Simulation summary

When cubic RuFe<sub>2</sub>Ge in #216 is calculated with r²SCAN, the calculated E<sub>g</sub> is 0.00 eV.

When YNi3Cu9 in C2/m is calculated with r²SCAN, the calculated E<sub>g</sub> is 0.00 eV.

We ran HSE on monoclinic BiTm<sub>2</sub>Tl<sub>3</sub>Te<sub>6</sub> in #12 (remark: 4f levels left out) and found that its calculated E<sub>g</sub> is 0.74 eV.

When triclinic C<sub>8</sub>H<sub>5</sub>NO<sub>2</sub> in #2 is calculated with HSE, the calculated E<sub>g</sub> is 3.09 eV.